[HSEsol] CaYCo2Ge2 (P-3m1): atomic volume = 18.1 A^3/atom
[HSE06] Au2Pd3Zr (#65), -1% (001) biaxial strain: atomic volume = 16.4 A^3/atom
[PBEsol] PdTaS2 (#187), constrained to the VPdS2 lattice: mean nearest-neighbour distance = 2.218 Å, Ta-site bond length averaged over the 6 nearest neighbours = 2.368 Å
[rev-vdW-DF2] SrYZn4 (Immm): heat of formation = -0.32 eV/atom
[PBEsol] PtCoCa8 (#225): heat of formation = -0.12 eV/atom
[r2SCAN] Sc5C3N (#186): minimum optical phonon frequency ω_min at the Γ point (imaginary modes negative) = 40.77 cm^-1
[AM05] Y3SiC (#221): heat of formation = -0.51 eV/atom
[HSE06] MoYN3 (#63): atomic volume = 13.4 A^3/atom
[HSE06] BaCO3 (Ama2), on the lattice of SrCO3: mean nearest-neighbour distance = 1.558 Å, Ba-site bond length averaged over the 6 nearest neighbours = 2.669 Å
[PBEsol on HSE06 bands + spin-orbit coupling] TiSi3C4 (#156), under uniaxial strain of +0.8% in the [1-100] direction: μ_p at 300 K (isotropic average) = 131.1 cm2/V·s, hole mobility parallel to the applied stress at 300 K = 85.11 cm2/V·s, average μ_h normal to the stress axis at 300 K = 154.1 cm2/V·s
[r2SCAN] TaLi7O6 (#146), under uniaxial strain of +2.4% in the [0001] direction: minimum optical phonon frequency ω_min at the Γ point (imaginary modes negative) = 189.7 cm^-1, mean high-frequency relative permittivity = 3.236, mean long-wavelength refractive index = 1.799, double refraction (n_e − n_o) = 0.058
[r²SCAN+D3(BJ)] Al2MgSe4 (#121) (remark: doubtful: it includes the strain energy of another functional's geometry): heat of formation = -1.14 eV/atom